HSE06-D3(BJ)//r2SCAN+rVV10 with a CCSD(T) cluster correction run on α-cristobalite SiO₂(101) surface with 4.9 single silanol groups/nm², reaction O-H* + AlMe2Cl → O-AlMe2* + HCl (first ligand exchange), 1.63 nm² cell (remark: r2SCAN+rVV10 missed its lab check on barriers) finished: forward barrier, largest rise from a minimum to a saddle point = 0.73 eV, relative energy of the TS (separated reactants = 0) = -0.73 eV, reverse activation barrier from an intermediate = 0.59 eV, effective activation barrier E_eff (maximum height of any state above any preceding state, desorption included) = 0.73 eV
RPBE//r2SCAN+rVV10 run on hydroxylated α-Al₂O₃(0001) surface (15.3 bridging OH nm⁻²), reaction O-H* + SbCl3 → O-SbCl2* + HCl (first ligand exchange), 1.37 nm² cell (remark: r2SCAN+rVV10 missed its lab check on barriers; a higher saddle may lie on the way) finished: activation energy from the adsorbed state = 1.15 eV, saddle-point energy relative to the separated reactants = 1.10 eV, reverse activation energy, taken as the largest rise from a minimum to a saddle point = 0.58 eV
RPBE//r2SCAN+rVV10 run on Ge(110), with one H on each top Ge atom, etch step (*Ge)(*GeH)2Ge• + CHF3(g) → (*Ge)(*GeH)2GeF + CHF2(g) (the dangling bond taking F from CHF3), 1.36 nm² cell (remark: r2SCAN+rVV10 missed its lab check on barriers; semilocal DFT tends to lower or remove radicals' barriers) finished: activation energy from the adsorbed state = 1.31 eV, relative TS energy (separated reactants = 0) = 1.39 eV, reverse barrier height measured from the adsorbed product state = 0.69 eV, ΔE_overall (maximum of later-state minus earlier-state energy, incl. desorption) = 1.39 eV
ωB97M-V//r2SCAN+rVV10 run on bare GaAs(110) surface, reaction H2S(g) → SH* + H* (dissociative adsorption; SH goes to the Ga atom and H to the As atom) at two top atoms that face each other across a trough (bare Ga and bare As), 1.35 nm² cell (remark: r2SCAN+rVV10 missed its lab check on barriers) finished: activation energy from the adsorbed state = 0.52 eV, saddle-point energy relative to the separated reactants = -0.23 eV, ΔE‡_rev = 0.39 eV
rev-vdW-DF2//r2SCAN+rVV10 run on six-coordinated surface site of ScF₃(100), ligand transfer F* + Si(CH3)4 → CH3* + SiF(CH3)3, which hands CH3 to a top Sc atom (originally bonded to 6 F), 1.62 nm² cell (remark: r2SCAN+rVV10 missed its lab check on barriers) finished: activation energy from the adsorbed state = 1.93 eV, transition-state energy vs. reactants at infinite separation = 1.22 eV, reverse activation energy from an intermediate = 0.85 eV, max_(i<j) (E_j − E_i) along the reaction path, including desorption = 1.95 eV
r2SCAN+rVV10 run on hydroxylated (110) face of rutile SnO₂ with 4.7 terminal OH and 4.7 bridging OH per nm², reaction O-H* + O-GaEt2* → (O)2GaEt* + C2H6 (later ligand exchange; following O-H* + GaEt3 → O-GaEt2* + C2H6; the grafted Ga is bonded to one O and one OH of the surface), 1.29 nm² cell (remark: this method missed its lab check on barriers; a lower path may exist; other bonds change too; sensitive to the slab's thickness) finished: activation barrier = 1.23 eV, activation energy of the reverse reaction starting from the adsorbed products = 0.70 eV
HSE06-D3(BJ)//r2SCAN+rVV10 with a ωB97M-V cluster correction run on β-Si₃N₄(0001) surface with 6.0 Si-H and 6.0 NH groups per nm², etch step (*N)2(*NH)SiH + HF(g) + H2O(g) → (*N)2SiHF···*NH2 + H2O(g) (HF adding across the Si-N back bond (to *NH), with H2O as the proton's relay), 1.50 nm² cell (remark: r2SCAN+rVV10 missed its lab check on barriers; a lower path may exist) finished: activation energy from the adsorbed state = 1.27 eV, relative TS energy (separated reactants = 0) = 0.35 eV, reverse barrier height measured from the adsorbed product state = 0.65 eV
rev-vdW-DF2//r2SCAN+rVV10 run on Si(100)-(2×1), with one NH2 and one H on each dimer, and every NH2 on the same side of the row, reaction N-H* + SiH2(NEt2)2 → N-SiH2(NEt2)* + HNEt2 (first ligand exchange), 1.18 nm² cell (remark: r2SCAN+rVV10 missed its lab check on barriers; a higher saddle may lie on the way; crowded by its periodic images) finished: activation energy from the adsorbed state = 0.94 eV, relative energy of the TS (separated reactants = 0) = 0.27 eV, effective activation barrier E_eff (maximum height of any state above any preceding state, desorption included) = 0.94 eV
RPBE//r2SCAN+rVV10 run on hydroxylated monoclinic ZrO2(-111), with 4.5 bridging OH per nm², reaction O-H* + Zr(MeCp)2Me(OMe) → O-Zr(MeCp)2Me* + MeOH (first ligand exchange), 1.33 nm² cell (remark: r2SCAN+rVV10 missed its lab check on barriers; a higher saddle may lie on the way) finished: activation energy from the adsorbed state = 0.46 eV, relative energy of the TS (separated reactants = 0) = 1.48 eV, E_a,rev (from adsorbed products) = 0.20 eV, effective activation barrier E_eff (maximum height of any state above any preceding state, desorption included) = 1.48 eV
r2SCAN+rVV10 run on (0001) LaF₃, ligand transfer F* + B(OCH3)3 → OCH3* + BF(OCH3)2, which hands OCH3 to a top La atom (originally bonded to 9 F), 1.33 nm² cell (remark: this method missed its lab check on barriers; a higher saddle may lie on the way; a lower path may exist; the saddle covers only a later part of the step) finished: activation energy from the adsorbed state = 1.20 eV, transition-state energy vs. reactants at infinite separation = -0.03 eV
r2SCAN+rVV10 run on uncovered Pt(111) surface, reaction OMe* → O* + CH3* (ligand's decomposition on a metal; following MeOH → OMe* + H), 1.07 nm² cell (remark: not checked against measurements; its electronic state is in doubt) finished: activation barrier = 1.48 eV, ΔE‡_rev = 1.57 eV
r2SCAN+rVV10 run on clean (2×2)-reconstructed AlN(0001) with aluminum adatoms, reaction N2H4(g) → NH2* + NH2* (dissociative adsorption; NH2 goes to the Al adatom and NH2 to the Al rest atom) at an adatom and the nearest rest atom (bare Al and bare Al), 1.00 nm² cell (remark: this method missed its lab check on barriers; an electron probably moves on adsorption; the surface has already gained unpaired spins) finished: activation energy from the adsorbed state = 0.67 eV